| crystal | symmetry | system | method | remark | result |
|---|---|---|---|---|---|
| ZnO | P6₃mc | Na_Zn at the perfect basal screw dislocation, Burgers vector 1/3⟨11-20⟩, line along ⟨11-20⟩, core structure: shuffle set, in the middle of a six-membered ring, one defect per 12.9 Å of line | HSE06 on r²SCAN geometries | the same calculation in r2SCAN missed its lab check in Si | dislocation binding energy of the defect with charge -1, positive if attractive 0.61 eV |
| the aqueous cleavage of the Ti-N bond of Ti(OH)3-NHTi(OH)3 (a cluster model of the oxidised surface of a nitride of Ti) by HO2⁻ (keeping its O-O bond) | - | 3 further explicit waters, etchant at 1 mol/L, a path on which the metal first binds the new group | PBE0-D3(BJ)/SMD//B3LYP-D4 | this method missed its lab check; the metal has fewer neighbors than in many solids, so may react far more easily than its film; the metal may hold too few waters; ωB97M-V's barriers on metals are below measured ones; forms with a further bridge, which can be much lower, were left out | Δ‡G at 25 °C (greatest increase from the reactants or any preceding local minimum) 23.6 kJ/mol; decadic logarithm of the Eyring–Polanyi rate per bond in s⁻¹ at 25 °C with etchant at 1 mol dm⁻³ 8.7 |
| CuAl₂ | I4/mcm | Mn_Cu-F_i pair, θ phase, 96-atom host supercell | PBEsol on rescaled r²SCAN geometries | not checked against measurements; the functionals find different magnetic states | binding energy E_b in the most energetically favorable arrangement identified (positive values indicate attraction) 0.002 eV |
| the reactant complex of the gas-phase protolysis ScCl3 + CH3C(O)OH → Sc(CH3C(O)O)Cl2 + HCl | - | singlet | ωB97M-V//ωB97X-D3(BJ) | not checked against measurements | relative enthalpy ΔH at 298 K (isolated reactants taken as zero) -165.2 kJ/mol |
| solid V(C13H19)2 (C13H19 has SMILES C=C(C)[CH-]C1=CCC2CC1C2(C)C) | - | molecular crystal, space group P212121, 8 formula units per primitive cell | r²SCAN+rVV10//rev-vdW-DF2 | the same calculation in rev-vdW-DF2 missed its lab check on differences between like compounds | sublimation energy at 0 K without ZPE 139.9 kJ/mol; latent heat of sublimation at 298 K, estimated by subtracting 2RT from the static energy 134.9 kJ/mol |
| bare cubic TaN(100), distorted | - | surface Ta atom (bonded to 5 N, and to In of the adsorbate; 0.7 Å below the adsorbate-free surface's top heavy atom) beside reacted InCl3 (split into Cl2In (on Ta) and Cl (on Ta)), coverage 0.65 per nm² | r²SCAN on r²SCAN+rVV10 geometries | the thin slab distorts; the surface is metastable, as it has a lower form; other products may be lower | Q_Bader of Ta (ground state) 1.78 e; Bader charge on Ta in the core-hole state, including the charge of the hole 1.26 e |
| m-HfO₂ | - | complex of Ba replacing Hf and a H interstitial defect, ground-state structure at each charge state q | HSE06 | not checked against measurements | charge-state -3 relaxation volume, Fermi level pinned to the valence band edge 21.5 Å3; charge-state -3 relaxation volume, Fermi level pinned to the conduction band edge 21.4 Å3; gradient of formation energy against tensile biaxial strain, (001) plane, charge -3, p-type limit (E_F at VBM) -394 meV/%; strain derivative of the defect formation energy under uniaxial tension along [100], charge state -3, Fermi level at the VBM -196 meV/% |
| β-Si₃N₄(0001) with NH₂ and NH coverages of 6.0 and 6.0 nm⁻² | - | band of the symmetric N-H stretch of weakly hydrogen-bonded NH2 bonded to Si (one mode per cell) at the reacting site after the step N-H* + Si(nPr)(OMe)3 → N-Si(nPr)(OMe)2* + MeOH, computational cell 1.5 nm² in area | rev-vdW-DF2 | not checked against measurements; the product may have lower forms | infrared intensity I_⊥ (per cell, field perpendicular to the surface plane) 4.4 km/mol |
| an O vacancy with added N near the interface of amorphous HfO2 on amorphous InGa3Zn2O8 | - | 0.7 Å into the amorphous InGa3Zn2O8 from interface 1 | HSE06 | one site in one model | total spin magnetic moment (q = +5) 0.00 μB; closest-neighbor bond length of the N atom, to O, charge state +5 1.211 Å; q_IAO(N), charge state +5 0.26 e |
| zinc blende Zn0.67Mg0.33O with Li on 8.33% of the cation sites and compensating vacancies on 4.17% of the O sites | - | stress-free, one quasi-random Zn28Mg16Li4O46 cell | r²SCAN+rVV10 | - | volume per cation 23.53 Å3 |
| amorphous gallium-zinc oxide (2:1 Ga:Zn) | - | H atom (of a hydroxyl; nearest O at 0.973 and 2.04 Å; its O has Zn at 2.03 Å (which has 4 O), Ga at 2.09 Å (5 O), Zn at 2.09 Å (4 O)) at interstitial H (charge +1; as a hydroxyl; nearest metals Ga at 2.3 Å, Zn at 2.5 Å, Zn at 2.5 Å, Ga at 2.9 Å and Ga at 3.1 Å) | r²SCAN | such values missed their lab check, which had only other elements; a learned potential made the glass | C_Q(²H) 0.276 MHz; electric field gradient asymmetry parameter 0.03 |
| clean silicon (001) 2×1 surface under an equibiaxial in-plane strain of +3.0% | - | neutral Te atom on Si's site, slab model with a 2.51 nm² lateral cell | HSE06-D3(BJ)//r²SCAN+rVV10 | r2SCAN+rVV10 missed its lab check; its electronic state is in doubt | E_seg(9→3), inter-row site, negative = favourable -0.78 eV; energy change on moving the atom from the ninth to the third layer, beneath a dimer row -0.73 eV; E_seg(9→4), inter-row site, negative = favourable -0.71 eV; segregation energy from layer 9 to layer 6, negative if favorable -0.43 eV |
| non-crystalline SiO₂ carrying 4.1 fluorine atoms per nm² of surface | - | N atom (bonded to 3 C; one of 2 alike) of intact adsorbed 1,3-dimethylimidazol-2-ylidene, coverage 0.69 × 10¹⁴ cm⁻² | r²SCAN ΔSCF on r²SCAN+rVV10 geometries | its lab check passed, but had no case like this; one small patch, and a learned potential made the glass; the surface is metastable, as it has a lower form | binding energy E_b of the nitrogen 1s level with respect to the vacuum level of the surface without adsorbates (calibrated to one measured line) 407.28 eV |
| pristine TiN (100) facet | - | P atom (in C4H10O3P; bonded to 3 O and C) of reacted BuPO3H2 (split into C4H10O3P (on Ti) and H (on Ti)), coverage 0.56 × 10¹⁴ cm⁻² | RPBE ΔSCF on r²SCAN+rVV10 geometries | its lab check passed, but had no case like this; other products may be lower; the hole is probably overscreened in this small cell | BE(P 2p3/2) relative to the Fermi edge with single-line experimental calibration 133.30 eV |
| 2×1-reconstructed (100) face of germanium with each row consisting of identically oriented SH–Ge–Ge–H dimers | - | band of the Ge-H stretch of GeH bonded to three Ge (one mode per cell) at the reacting site before the step S-H* + MoO2Cl2 → S-MoO2Cl* + HCl, computational cell 1.3 nm² in area | r²SCAN+rVV10 | - | harmonic wavenumber 2056 cm⁻¹; anharmonic vibrational frequency in the Morse approximation 1974 cm⁻¹; harmonic freq. (deuterated, H → D) 1464 cm⁻¹ |
| monoclinic ZrO₂ | P2₁/c | Ru replacing Zr, charge -3, spin 1/2, about C1 symmetry, nucleus: Zr with 7 O at 2.12 to 2.30 Å and 1 Ru at 2.68 Å, 2.68 Å from the atom with the most spin | DD-PBE0 on HSE06 geometries | hardly checked against measurements for such a metal; this charge is never the stable one; the isotropic part lacks core polarization | ⁹¹Zr anisotropic hyperfine coupling constant b (A∥ = a + 2b) 1.15 MHz |
| Ta₂Si | I4/mcm | suspended 0.98 nm diameter [001]-oriented nanowire, 24 atoms/cell, cell formula Ta₁₆Si₈, competing magnetic solution, m_max = 0.15 μ_B, Σm_i = 0.79 μ_B | PBEsol on rescaled r²SCAN geometries | partly reconstructed from the ideal cut; functionals differ widely on its moments | ΔE per 24-atom cell with respect to the magnetic configuration with moments of up to 0.09 μB totalling 0.25 μB 0.017 eV |
| C adatom dangling bond above a second-layer C, backed by three Si, near the SiO₂/4H-SiC interface on the polar faces | - | 0.5 Å into the amorphous SiO2 from interface 1, the Si face, (0001), of 4H-SiC against SiO2, total charge 0, reaction: C• + HF → C-F + H | r²SCAN | one path at one site in one model; an end point may not be fully relaxed; not checked against measurements | ΔE_rxn (separated reactants → separated products) 1.24 eV |
| product complex of the gas-phase ligand exchange Sc(N(CH3)2)3 + Si2H6 → ScH(N(CH3)2)2 + CH3N(CH3)SiH2SiH3 | - | spin singlet | ωB97X-D3(BJ) | - | scandium–nitrogen distance for the bond that the reaction cleaves 2.27 Å; Mayer bond order of the Sc–N bond broken in the reaction 0.31; silicon–hydrogen distance for the bond that the reaction cleaves 2.65 Å; Mayer bond order of the Si–H bond broken in the reaction 0.05; Sc–H separation for the bond created by the reaction 1.90 Å; Mayer bond order of the Sc–H bond formed in the reaction 0.80 |
| rutile SnO₂ | - | Co replacing Sn, charge 0, spin 1/2, about D2h symmetry, nucleus: Sn with 6 O at 2.05 to 2.08 Å, 3.15 Å from the atom with the most spin, mean of 2 alike | DD-PBE0 on HSE06 geometries | the isotropic part lacks core polarization | a_iso(¹¹⁹Sn) -17.8 MHz; anisotropic part (A∥ − a)/2 of the ¹¹⁹Sn hyperfine interaction -1.17 MHz |
| bare W(110) surface | - | C atom (in CH3; bonded to 3 H, and to 3 W of the surface; one of 3 alike) of the adsorbed product of the step AlMe* → Al* + Me* (earlier: AlMe3 monomer dissociates at its bond to Me, then the fragment gives Me to the face), coverage 0.88 × 10¹⁴ cm⁻² | PBEsol ΔSCF on r²SCAN+rVV10 geometries | not checked against measurements; the product may have lower forms | C 1s CLS (reference: C bonded to 3 H and Al in TMAl gas, WF of the adsorbate-free surface added) -0.09 eV |
| reaction Ru(tmm)(CO)3* → Ru(CO)3* + tmm* on Al-terminated RuAl(100) precovered with 6.2 CH3 per nm² | - | 1.61 nm² cell, tmm: trimethylenemethane | harmonic transition-state theory on optB88-vdW//rev-vdW-DF2 | the same calculation in rev-vdW-DF2 missed its lab check on clean surfaces' barriers; a lower path may have been missed; DFT didn't follow the whole path; the saddle is mainly another motion than the bond's breaking; may be too fast, as any rise to the separated fragments isn't counted | log10 of the forward rate coefficient in s⁻¹ at 200 °C -3.9; log10 of the forward rate coefficient in s⁻¹ at 300 °C -1.2; log10 of the forward rate coefficient in s⁻¹ at 400 °C 0.6; log10 of the reactive sticking coefficient at 300 °C, neglecting site blocking by the layer -12.2 |
| pristine Ir(111) | - | band of the Ir-O stretch of O bonded to Ir and Mo (2 modes per cell) at the reacting site after the step MoO2Cl2 → MoO2Cl* + Cl*, computational cell 1.0 nm² in area | rev-vdW-DF2 | not checked against measurements; the product may have lower forms | infrared intensity I_⊥ (per cell, field perpendicular to the surface plane) 2.3 km/mol |
| the reaction RuO(CH2CHCHCH2)* → RuO* + CH2CHCHCH2* on Ru(10-15) | - | - | optB88-vdW//rev-vdW-DF2 | the same calculation in rev-vdW-DF2 missed its lab check; a bond is so stretched that an adsorbate may be little more than its pieces | barrier height from the adsorbed reactant to the transition state 0.19 eV |
| sphalerite (ZnS) | - | P replacing S, total magnetic moment 1 μB for q = +2 and 0 μB for q = +1 | r²SCAN | one charge is never the lowest (negative U); the spin is unsure; one charge would lose its carrier to a band; from an extrapolated curve; such values missed their lab check | reorganization energy in charge state +2, from the optimized geometry of charge state +1 0.39 eV; S (q = +2, from the q = +1 geometry) 29 |
| CH adsorbed on Al-terminated NiAl(100) | - | - | RPBE//rev-vdW-DF2 | the same calculation in rev-vdW-DF2 missed its lab check | formation energy relative to CH₄(g) and H₂(g) 0.89 eV |
| amorphous gallium-zinc oxide (1:1 Ga:Zn) | - | Ga atom (bonded to 5 O; 3.89 Å from the defect) at an O vacancy holding two H (charge 0; as two H on metals; the missing O was bonded to 2 Ga and 1 Zn; nearest metals Ga at 1.8 Å, Ga at 1.9 Å, Zn at 2.4 Å, Zn at 2.6 Å and Ga at 3.4 Å) | LAK on r²SCAN geometries | such values missed their lab check; a learned potential made the glass; includes a lasting rearrangement of the glass | ⁷¹Ga quadrupolar coupling constant C_Q -25.1 MHz |
| hydroxylated α-Al₂O₃(0001) slab carrying 15.3 bridging OH groups per square nanometer of surface | - | Si atom (in a molecule with no bond to the surface; bonded to 3 O and C) of intact adsorbed (3-aminopropyl)triethoxysilane, coverage 0.73 × 10¹⁴ cm⁻² | PBEsol ΔSCF on r²SCAN+rVV10 geometries | not checked against measurements | core-level Si 2p3/2 binding-energy shift (relative to Si bonded to 3 O and C in gaseous APTES) -0.20 eV |
| Ga₂O₃ (amorphous) | - | O atom (bonded to 3 Ga; 3.70 Å from the defect) at interstitial H (charge -1; as H on metal; nearest metals Ga at 1.6 Å, Ga at 1.8 Å, Ga at 2.8 Å, Ga at 2.8 Å and Ga at 3.0 Å) | HSE06 on r²SCAN geometries | such values missed their lab check; a learned potential made the glass; usually not the lowest form at this charge; includes a lasting rearrangement of the glass | NQCC C_Q for ¹⁷O 4.82 MHz |
| pristine AlN (101̄0) facet | - | C atom (bonded to 3 C and Ru; one of 2 alike) of intact adsorbed Ru(EtCp)2, coverage 0.59 × 10¹⁴ cm⁻² | r²SCAN+rVV10 | partly dissociated, with a bond stretched by over 18% | min. C-C bond distance 1.43 Å; largest bonded C–C distance 1.50 Å; C–Ru bond length 2.16 Å; height z (z = 0 at the top heavy atom of the adsorbate-free surface) 3.7 Å |
| surface reaction MoO₂Br₂_ads → MoO₂Br_ads + Br_ads on Mo(110) with 23.2 × 10¹⁴ cm⁻² of preadsorbed B | - | slab area 1.12 × 10⁻¹⁴ cm² per cell | harmonic transition-state theory on RPBE//rev-vdW-DF2 | a ligand has nearly left the adsorbed molecule; the saddle has no imaginary mode on a rigid slab; may be too fast, as any rise to the separated fragments isn't counted | log10 of the forward rate coefficient in s⁻¹ at 200 °C 11.4; log10 of the forward rate coefficient in s⁻¹ at 300 °C 11.5; log10 of the forward rate coefficient in s⁻¹ at 400 °C 11.7 |
| superlattice of alternating (110) layers of perovskite BaTiO₃ and BaZrO₃ | - | 3 and 1 cation planes in turn, stress-free, space group Pmm2, pseudocubic axes a ≤ b, single domain at 0 K and fixed strain | LDA | the same calculation in r2SCAN+rVV10 missed its lab check; the cell is polar, so this may be a frozen ferroelectric's response | ⟨ε_s⟩ 97.1; static dielectric constant along the stacking direction 122; zero-frequency relative permittivity along a 132; static κ along the b axis 132; static permittivity parallel to the c axis 26.3 |